First-principles data

According to r2SCANh, B4PAs2Sb (R3m) (-0.5% biaxial strain in the (11-20) plane) has a calculated band gap of 1.10 eV.

At the LDA level, Pd$_3$Ag (R$\bar{3}$m) shows a calculated band gap of 0.00 eV.